a-HfAlOx (Hf:Al = 89:11) was studied in r2SCAN+rVV10 (remark: a learned potential made the glass), where its density (d) equals 8.894 g/cm^3, its Young modulus equals 141 GPa, its avg. CN of cations equals 6.18, its average bond length equals 2.079 Å and its energy of formation from the elements equals -3.67 eV/atom.

a-InZnMgOx (In:Zn:Mg = 71:15:14) was studied in r2SCAN+rVV10 (remark: a learned potential made the glass), where its density (d) equals 6.353 g/cm^3, its Young modulus equals 108 GPa, its avg. CN of cations equals 5.23, its average bond length equals 2.121 Å and its energy of formation from the elements equals -1.87 eV/atom.

a-TaTiSiOx (Ta:Ti:Si = 54:36:10) was studied in r2SCAN+rVV10 (remark: a learned potential made the glass), where its density (d) equals 6.070 g/cm^3, its Young modulus equals 107 GPa, its avg. CN of cations equals 5.56, its average bond length equals 1.930 Å and its energy of formation from the elements equals -3.10 eV/atom.

a-SnAlOx (Sn:Al = 80:20) was studied in r2SCAN+rVV10 (remark: a learned potential made the glass), where its density (d) equals 6.089 g/cm^3, its Young modulus equals 131 GPa, its avg. CN of cations equals 5.70, its average bond length equals 2.027 Å and its energy of formation from the elements equals -1.99 eV/atom.

Fe–Hf–Co–B metallic glass (57 at.% Fe, 13 at.% Hf, 10 at.% Co and 20 at.% B) was studied in r²SCAN (remark: a learned potential made the glass), where its density (d) equals 9.025 g/cm^3, its ⟨CN⟩ equals 11.9, its average bond length equals 2.536 Å and its energy of formation from the elements equals -0.0451 eV/atom.

amorphous Mg50Si50 oxynitride with 38% N was studied in a learned potential, where its mass per unit volume equals 2.831 g/cm^3, its atomic density (N) equals 84.87 atoms/nm³ and its cation coordination number (average) equals 4.403.

amorphous silicon titanium oxide (Si0.83Ti0.17O2) was studied in r2SCAN+rVV10 (remark: a learned potential made the glass), where its density (d) equals 2.406 g/cm^3, its Young modulus equals 63.4 GPa, its avg. CN of cations equals 4.05, its average bond length equals 1.657 Å and its energy of formation from the elements equals -3.01 eV/atom.

Within a learned potential, a-Ge–Si–Te–Se (40 at.% Ge, 7 at.% Si, 39.2 at.% Te and 13.8 at.% Se) is found to have a mass per unit volume of 4.935 g/cm^3, an atomic density (N) of 32.32 atoms/nm³ and a ⟨r⟩ of 3.005.

Zr–Ni–W–Mg metallic glass (44 at.% Zr, 21 at.% Ni, 20 at.% W and 15 at.% Mg) was studied in r²SCAN (remark: a learned potential made the glass), where its density (d) equals 8.266 g/cm^3, its ⟨CN⟩ equals 12.2, its average bond length equals 2.976 Å and its energy of formation from the elements equals 0.0606 eV/atom.

Within r2SCAN+rVV10, amorphous aluminum yttrium oxide (Al0.92Y0.08O1.5) (remark: a learned potential made the glass) is found to have a density (d) of 3.319 g/cm^3, a Young modulus of 153 GPa, an avg. CN of cations of 4.69, an average bond length of 1.861 Å and an energy of formation from the elements of -3.28 eV/atom.

a-ZnGaSiGeOx (Zn:Ga:Si:Ge = 50:27:17:6) was studied in r2SCAN+rVV10 (remark: a learned potential made the glass), where its density (d) equals 4.710 g/cm^3, its Young modulus equals 91.6 GPa, its avg. CN of cations equals 4.26, its average bond length equals 1.889 Å and its energy of formation from the elements equals -2.01 eV/atom.

a-InZnHfSnOx (In:Zn:Hf:Sn = 44:30:20:6) was studied in r2SCAN+rVV10 (remark: a learned potential made the glass), where its density (d) equals 7.142 g/cm^3, its Young modulus equals 112 GPa, its avg. CN of cations equals 5.40, its average bond length equals 2.103 Å and its energy of formation from the elements equals -2.17 eV/atom.

a-Si–Te (22 at.% Si and 78 at.% Te) was studied in r2SCAN+rVV10 (remark: a learned potential made the glass), where its density (d) equals 4.830 g/cm^3, its Young modulus equals 16.4 GPa, its ⟨CN⟩ equals 2.51, its average bond length equals 2.619 Å and its energy of formation from the elements equals 0.0488 eV/atom.

a-In-Zn-O (cation ratio In:Zn = 51:49) was studied in r2SCAN+rVV10 (remark: a learned potential made the glass), where its density (d) equals 6.246 g/cm^3, its Young modulus equals 99.0 GPa, its avg. CN of cations equals 4.83, its average bond length equals 2.087 Å and its energy of formation from the elements equals -1.66 eV/atom.

a-ZnInSiOx (Zn:In:Si = 54:34:12) was studied in r2SCAN+rVV10 (remark: a learned potential made the glass), where its density (d) equals 5.588 g/cm^3, its Young modulus equals 93.9 GPa, its avg. CN of cations equals 4.62, its average bond length equals 2.015 Å and its energy of formation from the elements equals -1.84 eV/atom.

amorphous Si80Al20 oxynitride with 48% N was studied in r2SCAN+rVV10 (remark: a learned potential made the glass), where its density (d) equals 2.850 g/cm^3, its Young modulus equals 162 GPa, its avg. CN of cations equals 4.03, its average bond length equals 1.721 Å and its energy of formation from the elements equals -1.99 eV/atom.

Within r2SCAN+rVV10, amorphous As44Ge25Se31 (remark: a learned potential made the glass) is found to have a density (d) of 4.656 g/cm^3, a Young modulus of 29.4 GPa, a ⟨CN⟩ of 2.94, an average bond length of 2.453 Å and an energy of formation from the elements of -0.0286 eV/atom.

amorphous As15Ga6Se68.7Te10.3 was studied in a learned potential, where its mass per unit volume equals 4.452 g/cm^3, its atomic density (N) equals 32.38 atoms/nm³ and its ⟨r⟩ equals 2.299.

a-Sb–Te–Se (40 at.% Sb, 12 at.% Te and 48 at.% Se) was studied in r2SCAN+rVV10 (remark: a learned potential made the glass), where its density (d) equals 5.347 g/cm^3, its Young modulus equals 19.5 GPa, its ⟨CN⟩ equals 2.61, its average bond length equals 2.704 Å and its energy of formation from the elements equals -0.157 eV/atom.

Within r2SCAN+rVV10, a-Ge–As–Sb–S (10 at.% Ge, 11 at.% As, 17 at.% Sb and 62 at.% S) (remark: a learned potential made the glass) is found to have a density (d) of 3.367 g/cm^3, a Young modulus of 16.2 GPa, a ⟨CN⟩ of 2.50, an average bond length of 2.353 Å and an energy of formation from the elements of -0.201 eV/atom.

a-Si-Zr-O-N (cation ratio Si:Zr = 95:5, N/(N+O) = 0.23) was studied in r2SCAN+rVV10 (remark: a learned potential made the glass), where its density (d) equals 2.694 g/cm^3, its Young modulus equals 106 GPa, its avg. CN of cations equals 4.07, its average bond length equals 1.686 Å and its energy of formation from the elements equals -2.48 eV/atom.

Within r2SCAN+rVV10, a-ZnHfGaOx (Zn:Hf:Ga = 65:30:5) (remark: a learned potential made the glass) is found to have a density (d) of 7.085 g/cm^3, a Young modulus of 107 GPa, an avg. CN of cations of 4.83, an average bond length of 2.028 Å and an energy of formation from the elements of -2.40 eV/atom.

Within r2SCAN+rVV10, a-As–Sb–Te (13 at.% As, 32 at.% Sb and 55 at.% Te) (remark: a learned potential made the glass) is found to have a density (d) of 5.767 g/cm^3, a Young modulus of 20.5 GPa, a ⟨CN⟩ of 2.66, an average bond length of 2.837 Å and an energy of formation from the elements of 0.0390 eV/atom.

Within r2SCAN+rVV10, amorphous Zn46Sn23Si17Ga14 oxide (remark: a learned potential made the glass) is found to have a density (d) of 5.153 g/cm^3, a Young modulus of 102 GPa, an avg. CN of cations of 4.58, an average bond length of 1.939 Å and an energy of formation from the elements of -1.96 eV/atom.